Simulation summary

According to TM, Au2MnLi (space group No. 225) has a density of states within about 0.2 eV of the Fermi energy of 0.442 states/eV per atom, a Fermi velocity averaged over the Fermi surface of 7.897 10⁵ m/s, a spin polarisation near the Fermi level of -31.85 % and a largest atomic spin magnetic moment of 3.916 μB. According to DFT (r2SCAN), SnInSb (space group No. 160) has a density of states within about 0.2 eV of the Fermi energy of 0.409 states/eV per atom. At the AM05 level, Co3Mo3Nb (space group No. 187) (uniaxial strain ε = -2.25% along [11-20]) shows a density of states within about 0.2 eV of the Fermi energy of 0.987 states/eV per atom. According to LAK, PtIrBa2Se6 (space group No. 225) (remark: doubtful) has a density of states within about 0.2 eV of the Fermi energy of 1.204 states/eV per atom. According to vdW-DF, Mo2W3Ta3 (space group No. 71) has a density of states within about 0.2 eV of the Fermi energy of 0.470 states/eV per atom. At the DFT (LDA) level, Bi2O2Te (space group I4/mmm) (+4.5% shear strain between [100] and [001]) shows a density of states within about 0.2 eV of the Fermi energy of 0.053 states/eV per atom, a strain energy of 4.483 meV/atom and a shear stress τ of 1.638 GPa. According to rev-vdW-DF2, WOCl3 (space group No. 12) (remark: doubtful: the average over energy may be far from the value at the Fermi level itself, and can even change the other way) has a density of states within about 0.2 eV of the Fermi energy of 0.962 states/eV per atom. At the MS2 level, Ta2SnKO6 (space group No. 225) shows a density of states within about 0.2 eV of the Fermi energy of 0.271 states/eV per atom. According to DFT (r2SCAN), AgTiSi2 (space group No. 129) has a density of states within about 0.2 eV of the Fermi energy of 0.447 states/eV per atom, a G_VRH of 70.29 GPa, a Hill-averaged Young's modulus of 178.2 GPa, a c11 of 212.9 GPa, a c12 of 135.6 GPa and a c13 of 73.54 GPa. At the DFT (r2SCAN) level, Ru2MnTi (space group No. 123) shows a density of states within about 0.2 eV of the Fermi energy of 0.463 states/eV per atom, a Fermi velocity averaged over the Fermi surface of 4.463 10⁵ m/s, a spin polarisation near the Fermi level of 59.05 % and a largest atomic spin magnetic moment of 3.435 μB. According to TM, NiCuTl2Cl6 (space group No. 164) has a density of states within about 0.2 eV of the Fermi energy of 0.473 states/eV per atom, a spin polarisation near the Fermi level of -97.57 % and a largest atomic spin magnetic moment of 1.523 μB. According to hybrid DFT (HSE06), La2Pt3Pd4 (space group Fmmm) has a density of states within about 0.2 eV of the Fermi energy of 0.311 states/eV per atom. According to vdW-DF, Ga6AuCa (space group No. 123) (at 5 GPa) has a density of states within about 0.2 eV of the Fermi energy of 0.237 states/eV per atom. At the TM level, PbFeBa2O6 (space group No. 225) (at 9 GPa) (remark: not the ground state) shows a density of states within about 0.2 eV of the Fermi energy of 0.144 states/eV per atom, a spin polarisation near the Fermi level of -36.91 % and a largest atomic spin magnetic moment of 2.781 μB. At the DFT-PBEsol level, CaFr4P2 (space group No. 166) shows a density of states within about 0.2 eV of the Fermi energy of 0.795 states/eV per atom, a G_VRH of 3.89 GPa, a Hill-averaged Young's modulus of 10.50 GPa, a c11 of 17.78 GPa, a c12 of 7.22 GPa and a c13 of 6.96 GPa. At the DFT (r2SCAN) level, Pt6TiHf3 (space group No. 38) (+1% biaxial strain parallel to (001)) shows a density of states within about 0.2 eV of the Fermi energy of 0.469 states/eV per atom, a strain energy of 3.682 meV/atom and a mean in-plane normal stress in the tension-positive convention of 3.507 GPa. According to WC, Cu2CdBaP2 (space group No. 164) (lattice fixed to that of BaMgCu2P2) has a density of states within about 0.2 eV of the Fermi energy of 0.143 states/eV per atom. According to hybrid DFT (HSE06), SrRu2Pb2 (space group I4/mmm) (on the lattice of SrRu2Ge2) has a density of states within about 0.2 eV of the Fermi energy of 0.319 states/eV per atom. At the DFT-PBEsol level, Sn2IrCa (space group No. 63) (sheared by +3% between the [010] and [001] axes) shows a density of states within about 0.2 eV of the Fermi energy of 0.371 states/eV per atom, a strain energy of 2.742 meV/atom and a shear stress τ of 1.336 GPa. According to rSCAN, VTiZrN3 (space group No. 156) has a density of states within about 0.2 eV of the Fermi energy of 0.500 states/eV per atom. According to WC, Te (space group No. 221) (at 1.5 GPa) has a density of states within about 0.2 eV of the Fermi energy of 0.523 states/eV per atom and a Fermi velocity averaged over the Fermi surface of 16.59 10⁵ m/s. At the DFT (r2SCAN) level, Ga2In2MgSr (space group No. 164) shows a density of states within about 0.2 eV of the Fermi energy of 0.445 states/eV per atom. At the AM05 level, SnCu2P2 (space group No. 164) shows a density of states within about 0.2 eV of the Fermi energy of 0.443 states/eV per atom. According to PBEsol+D3(BJ), SrAg3Al2 (space group P6/mmm) has a density of states within about 0.2 eV of the Fermi energy of 0.477 states/eV per atom. At the WC level, AlPt2Pd4La2 (space group No. 12) (uniaxial strain ε = +3.6% along [001]) shows a density of states within about 0.2 eV of the Fermi energy of 0.379 states/eV per atom. According to DFT-PBEsol, Mo2Co4ZrTa (space group No. 115) (lattice fixed to that of TaNbCo4Mo2) has a density of states within about 0.2 eV of the Fermi energy of 0.948 states/eV per atom. At the DFT (LDA) level, Ga6MoNb (space group No. 123) (lattice fixed to that of NbMoAl6) shows a density of states within about 0.2 eV of the Fermi energy of 0.458 states/eV per atom, a spin polarisation near the Fermi level of 17.64 % and a largest atomic spin magnetic moment of 0.278 μB. According to DFT (r2SCAN), Ga2ZnTi5 (space group No. 139) has a density of states within about 0.2 eV of the Fermi energy of 0.882 states/eV per atom. According to DFT (r2SCAN), SnTi3C2Se2 (space group P3m1) has a density of states within about 0.2 eV of the Fermi energy of 0.370 states/eV per atom. At the DFT (LDA) level, Al3CuRu2 (space group No. 123) shows a density of states within about 0.2 eV of the Fermi energy of 0.348 states/eV per atom. At the M11-L level, L12 AgPt3 (uniaxial strain ε = +2.25% along [111]) (remark: doubtful: the k-mesh, or the interpolation on it, may be too coarse) shows a density of states within about 0.2 eV of the Fermi energy of 0.790 states/eV per atom. According to hybrid DFT (HSE06), AgW2Te4 (space group No. 156) (lattice fixed to that of Nb2AgTe4) has a density of states within about 0.2 eV of the Fermi energy of 0.402 states/eV per atom.